PBEsol predicts that Mo5 V3 in P4/mmm, #123 (at 12 GPa) has a lowest optical phonon frequency at Γ (imaginary shown as negative) of 75.09 cm^-1.
PET-OMat-S (machine-learned potential) predicts that ε-Mn4N (+0.5% uniaxial strain along [001]) has a lowest optical phonon frequency at Γ (imaginary shown as negative) of 87.78 cm^-1.
MACE-MPA-0 (machine-learned potential) predicts that In4As2NP in Cm (+2% uniaxial strain along [001]) has a lowest optical phonon frequency at Γ (imaginary shown as negative) of 47.08 cm^-1.
r2SCAN predicts that Ca4 N1 Sb1 Te1 in Cmcm, #63 has a lowest optical phonon frequency at Γ (imaginary shown as negative) of 78.57 cm^-1, an average lattice thermal conductivity at 300 K of 3.878 W/mK and a mean phonon thermal conductivity κ_ph at 300 K, excluding phonon-isotope scattering of 3.921 W/mK.
PBEsol0 predicts that Hf1 Se2 in Pca21, #29 has a lowest optical phonon frequency at Γ (imaginary shown as negative) of 60.79 cm^-1.
r2SCAN predicts that Au3 La4 Li1 in P4/mmm, #123 has a lowest optical phonon frequency at Γ (imaginary shown as negative) of 24.20 cm^-1.
PET-OMAD-S (machine-learned potential) predicts that Cu1 Pt1 W1 in P-6m2, #187 has a lowest optical phonon frequency at Γ (imaginary shown as negative) of 77.63 cm^-1.
PBEsol predicts that ZrAl2 in P6/mmm (-1.5% uniaxial strain along [1-100]) has a lowest optical phonon frequency at Γ (imaginary shown as negative) of 140.4 cm^-1.
SevenNet-l3i5 (machine-learned potential) predicts that Pd2 Pt1 V1 in P4/mmm, #123 (-0.8% biaxial strain in the (100) plane) has a lowest optical phonon frequency at Γ (imaginary shown as negative) of 59.45 cm^-1.
PBEsol predicts that Cd2 Ni3 Si1 in R-3m, #166 has a lowest optical phonon frequency at Γ (imaginary shown as negative) of 108.6 cm^-1.
PET-MAD-S 1.6 (machine-learned potential) gives Ti in P6/mmm (+2.4% uniaxial strain along [1-100]) a lowest optical phonon frequency at Γ (imaginary shown as negative) of 147.1 cm^-1.
PET-OMAD-S (machine-learned potential) predicts that Ag2 Cu3 Ni1 in P-3m1, #164 (-1% uniaxial strain along [0001]) has a lowest optical phonon frequency at Γ (imaginary shown as negative) of 52.72 cm^-1.